Q: What does RPBE on r2SCAN+rVV10 geometries give for a ferroelectric Pca2_1 Hf0.5Zr0.5O2(001) film sandwiched between O-terminated IrO2(100) electrodes under short-circuit conditions (8 cation planes thick, ordered alloy, rutile IrO2 strained to fit the film, abrupt single-domain model, polarization counted from cubic fluorite, with 1/2 O added for each outermost cation at its top interface, polarized toward the top interface) (remark: not checked against measurements; an electrode reconstructed; the reference film became distorted at an interface)?
A: The Δ(E_CBM − EF) at the top interface relative to the stoichiometric termination is 2.48 eV.

Q: What does PBEsol on r2SCAN+rVV10 geometries give for a ferroelectric Pca2_1 ZrO2(111) film sandwiched between Ru(0001) electrodes under short-circuit conditions (6 cation planes thick, hcp Ru strained to fit the film, abrupt single-domain model, polarization counted from cubic fluorite, with 1/2 O added and 1/2 H added for each outermost cation at its top interface, polarized toward the top interface) (remark: not checked against measurements)?
A: The Δ(E_CBM − EF) at the top interface relative to the stoichiometric termination is 0.41 eV.

Task: estimate the TASK on r2SCAN+rVV10 geometries result for (0001)-oriented wurtzite Al0.67Sc0.33N between shorted (110)-oriented molybdenum electrodes (8 cation planes thick, ordered alloy with zigzag chains of the rarer cation, bcc Mo strained to fit the film, single domain, with Y in place of all the outermost cations at its top interface, polarized toward the top interface) (remark: not checked against measurements; an interface reacted).
Answer: Δ(E_CBM − EF) at the top interface relative to the stoichiometric termination 0.43 eV